Computed values

| crystal | theory | remark | specific resistance [fΩ m²] | electron reflection coefficient R (mean) [%] | areal Landauer conductance [×10¹⁵ S/m²] |
|---|---|---|---|---|---|
| the Σ67 (776)[1-10] symmetric tilt grain boundary in bcc Ta | LAK + Landauer transport | the same calculation in r2SCAN missed its lab check; may depend on the cell's size | 0.994 | 61.9 | 0.6224 |